Simulation summary

r2SCAN predicts that GaSb (F-43m) with Ge on 6.25% of the Ga sites (1.1×10²¹ cm⁻³) (periodic array of neutral dopants, at the undoped r2SCAN+rVV10 lattice, no spin-orbit coupling) (remark: not checked against measurements) has a doping-induced energy shift of the bottom level of the split CB edge manifold of -0.274 eV, a spectral weight (split conduction band edge, lowest level) of 81 %, a shift with doping of the next-to-lowest level of the split conduction band minimum (CBM) of 0.330 eV and a spectral weight of the second-lowest level formed by splitting of the conduction band edge Ec of 15 %.
HSE06 on r²SCAN geometries predicts that sulfur-doped germanium (Fd-3m) with a substitutional dopant concentration of 6.8×10²⁰ cm⁻³ (1.56 at.%) (periodic array of neutral dopants, at the undoped r2SCAN lattice, no spin-orbit coupling, conduction band edge taken at L) (remark: not checked against measurements; its carriers are neither clearly free nor bound; the conduction band edge is ill-defined) has a doping-induced energy shift of the bottom level of the split CB edge manifold of -0.859 eV, a spectral weight (split conduction band edge, lowest level) of 12 %, a shift with doping of the next-to-lowest level of the split conduction band minimum (CBM) of -0.056 eV and a spectral weight of the second-lowest level formed by splitting of the conduction band edge Ec of 80 %.
TASK on r²SCAN geometries gives Cd-doped 4H-SiC (P6₃mc, 3.0×10²¹ cm⁻³, 6.25% of Si sites substituted) (periodic array of neutral dopants, site beside 4 C (hexagonal), at the undoped r2SCAN lattice, site symmetry 3m, no spin-orbit coupling) (remark: not checked against measurements; another form is close in energy, and other methods may prefer it; the conduction band edge is ill-defined) a doping-induced shift of the lowest level of the split conduction band edge (minority spin) of 0.012 eV, a spectral weight (SW) of the lowest-energy minority-spin level arising from CBM splitting of 22 %, an energy shift on doping of the second-lowest component of the split conduction band minimum in the minority-spin channel of 0.230 eV, a spectral weight of the second-lowest-energy component of the split conduction band minimum in the minority-spin channel of 31 %, a shift on doping of the third-lowest level of the split conduction band edge (minority spin) of 0.631 eV and a percentage spectral weight of the third-lowest split CBM level, minority-spin channel of 26 %.
TASK on r²SCAN geometries gives Ti-doped 4H-SiC (P6₃mc, 3.0×10²¹ cm⁻³, 6.25% of Si sites substituted) (periodic array of neutral dopants, site beside 4 C (quasi-cubic), at the undoped r2SCAN lattice, site symmetry 3m, no spin-orbit coupling) (remark: not checked against measurements; another form is close in energy, and other methods may prefer it) a doping-induced energy shift of the bottom level of the split CB edge manifold of -0.134 eV, a spectral weight (split conduction band edge, lowest level) of 50 %, a shift with doping of the next-to-lowest level of the split conduction band minimum (CBM) of -0.052 eV, a spectral weight of the second-lowest level formed by splitting of the conduction band edge Ec of 23 %, an energy shift due to doping of the third-lowest-lying level of the split conduction band bottom of 0.256 eV and a percentage spectral weight of the third-lowest split CBM level of 11 %.
LAK on r²SCAN geometries gives bismuth-doped β-Ga₂O₃ (C2/m) at a doping level of 6.3×10²⁰ cm⁻³ (1.67% of the gallium sites) (periodic array of neutral dopants, site beside 6 O, at the undoped r2SCAN lattice, no spin-orbit coupling) (remark: not checked against measurements) a doping-induced energy shift of the bottom level of the split CB edge manifold of -2.037 eV, a spectral weight (split conduction band edge, lowest level) of 12 %, a shift with doping of the next-to-lowest level of the split conduction band minimum (CBM) of 0.169 eV and a spectral weight of the second-lowest level formed by splitting of the conduction band edge Ec of 87 %.
LAK on r²SCAN geometries predicts that GaSb (F-43m) with Be on 3.12% of the Ga sites (5.5×10²⁰ cm⁻³) (periodic array of neutral dopants, at the undoped r2SCAN+rVV10 lattice, no spin-orbit coupling) (remark: not checked against measurements) has a doping-induced energy shift of the bottom level of the split CB edge manifold of 0.057 eV, a spectral weight (split conduction band edge, lowest level) of 90 %, a shift with doping of the next-to-lowest level of the split conduction band minimum (CBM) of 0.250 eV and a spectral weight of the second-lowest level formed by splitting of the conduction band edge Ec of 7 %.
LAK on r²SCAN geometries predicts that InAlP₂ (space group P-4m2) with 12.5% of the Al atoms replaced by C (1.4×10²¹ cm⁻³) (ordered alloy, periodic array of neutral dopants, at the undoped r2SCAN lattice, site symmetry m, no spin-orbit coupling) (remark: not checked against measurements; another form is close in energy, and other methods may prefer it) has a doping-induced shift of the lowest level of the split conduction band edge (minority spin) of -0.783 eV, a spectral weight (SW) of the lowest-energy minority-spin level arising from CBM splitting of 13 %, an energy shift on doping of the second-lowest component of the split conduction band minimum in the minority-spin channel of -0.119 eV, a spectral weight of the second-lowest-energy component of the split conduction band minimum in the minority-spin channel of 8 %, a shift on doping of the third-lowest level of the split conduction band edge (minority spin) of 0.163 eV and a percentage spectral weight of the third-lowest split CBM level, minority-spin channel of 53 %.
r2SCAN gives ZnO (space group P63mc) doped with 1.2×10²¹ cm⁻³ Pb (2.78% of the Zn sublattice) (periodic array of neutral dopants, at the undoped r2SCAN lattice, no spin-orbit coupling) (remark: not checked against measurements; the conduction band edge is ill-defined) a doping-induced energy shift of the bottom level of the split CB edge manifold of -0.989 eV, a spectral weight (split conduction band edge, lowest level) of 40 %, a shift with doping of the next-to-lowest level of the split conduction band minimum (CBM) of 0.560 eV and a spectral weight of the second-lowest level formed by splitting of the conduction band edge Ec of 56 %.
TASK on r²SCAN geometries predicts that cubic ZnS (F-43m) with Br on 6.25% of the S sites (1.6×10²¹ cm⁻³) (periodic array of neutral dopants, at the undoped r2SCAN lattice, no spin-orbit coupling) (remark: not checked against measurements) has a doping-induced energy shift of the bottom level of the split CB edge manifold of -0.199 eV, a spectral weight (split conduction band edge, lowest level) of 83 %, a shift with doping of the next-to-lowest level of the split conduction band minimum (CBM) of 0.271 eV and a spectral weight of the second-lowest level formed by splitting of the conduction band edge Ec of 15 %.
HSE06 on r²SCAN+rVV10 geometries predicts that 2H-WS₂ (P63/mmc) substitutionally doped with zirconium to 7.7×10²⁰ cm⁻³ (4.17% of the tungsten sites) (bulk layered crystal, periodic array of neutral dopants, at the undoped r2SCAN+rVV10 lattice, no spin-orbit coupling) (remark: not checked against measurements) has a doping-induced energy shift of the bottom level of the split CB edge manifold of -0.039 eV, a spectral weight (split conduction band edge, lowest level) of 22 %, a shift with doping of the next-to-lowest level of the split conduction band minimum (CBM) of 0.034 eV, a spectral weight of the second-lowest level formed by splitting of the conduction band edge Ec of 36 %, an energy shift due to doping of the third-lowest-lying level of the split conduction band bottom of 0.104 eV and a percentage spectral weight of the third-lowest split CBM level of 38 %.
TASK on r²SCAN geometries gives AlAs:C (F-43m, N_C = 3.4×10²⁰ cm⁻³, 1.56% of As sites) (periodic array of neutral dopants, at the undoped r2SCAN lattice, no spin-orbit coupling) (remark: not checked against measurements) a doping-induced energy shift of the bottom level of the split CB edge manifold of -0.004 eV, a spectral weight (split conduction band edge, lowest level) of 66 %, a shift with doping of the next-to-lowest level of the split conduction band minimum (CBM) of 0.064 eV and a spectral weight of the second-lowest level formed by splitting of the conduction band edge Ec of 33 %.
LAK on r²SCAN geometries gives beryllium-doped germanium (Fd-3m) with a substitutional dopant concentration of 6.8×10²⁰ cm⁻³ (1.56 at.%) (periodic array of neutral dopants, at the undoped r2SCAN lattice, no spin-orbit coupling, conduction band edge taken at L) (remark: not checked against measurements) a doping-induced energy shift of the bottom level of the split CB edge manifold of 0.067 eV, a spectral weight (split conduction band edge, lowest level) of 86 %, a shift with doping of the next-to-lowest level of the split conduction band minimum (CBM) of 0.290 eV and a spectral weight of the second-lowest level formed by splitting of the conduction band edge Ec of 11 %.
r2SCAN gives selenium-doped silicon (Fd-3m) with a substitutional dopant concentration of 3.9×10²⁰ cm⁻³ (0.781 at.%) (periodic array of neutral dopants, at the undoped r2SCAN lattice, no spin-orbit coupling) (remark: not checked against measurements; its carriers are neither clearly free nor bound; the conduction band edge is ill-defined) a doping-induced energy shift of the bottom level of the split CB edge manifold of -0.170 eV, a spectral weight (split conduction band edge, lowest level) of 55 %, a shift with doping of the next-to-lowest level of the split conduction band minimum (CBM) of 0.056 eV, a spectral weight of the second-lowest level formed by splitting of the conduction band edge Ec of 25 %, an energy shift due to doping of the third-lowest-lying level of the split conduction band bottom of 0.229 eV and a percentage spectral weight of the third-lowest split CBM level of 18 %.
TASK on r²SCAN geometries gives crystalline AlSb (F-43m) containing 6.25 Sn_Al impurities per hundred Al sites (1.1×10²¹ cm⁻³) (periodic array of neutral dopants, at the undoped r2SCAN+rVV10 lattice, no spin-orbit coupling) (remark: not checked against measurements; the conduction band edge is ill-defined) a doping-induced shift of the lowest level of the split conduction band edge (minority spin) of -0.389 eV, a spectral weight (SW) of the lowest-energy minority-spin level arising from CBM splitting of 26 %, an energy shift on doping of the second-lowest component of the split conduction band minimum in the minority-spin channel of 0.032 eV and a spectral weight of the second-lowest-energy component of the split conduction band minimum in the minority-spin channel of 70 %.
r²SCAN on r²SCAN+rVV10 geometries predicts that HfS2 (P-3m1) with Cl on 1.04% of the S sites (3.1×10²⁰ cm⁻³) (bulk layered crystal, periodic array of neutral dopants, at the undoped r2SCAN+rVV10 lattice, no spin-orbit coupling) (remark: not checked against measurements) has a doping-induced energy shift of the bottom level of the split CB edge manifold of -0.028 eV, a spectral weight (split conduction band edge, lowest level) of 82 %, a shift with doping of the next-to-lowest level of the split conduction band minimum (CBM) of 0.097 eV and a spectral weight of the second-lowest level formed by splitting of the conduction band edge Ec of 17 %.
r2SCAN predicts that MgZnO₂:Hf (Pmc2₁, No. 26) with Hf substituting for 3.12% of the Zn (6.6×10²⁰ cm⁻³) (ordered alloy, periodic array of neutral dopants, at the undoped r2SCAN lattice, no spin-orbit coupling) (remark: not checked against measurements; the conduction band edge is ill-defined) has a doping-induced energy shift of the bottom level of the split CB edge manifold of -0.220 eV, a spectral weight (split conduction band edge, lowest level) of 78 %, a shift with doping of the next-to-lowest level of the split conduction band minimum (CBM) of 0.770 eV and a spectral weight of the second-lowest level formed by splitting of the conduction band edge Ec of 20 %.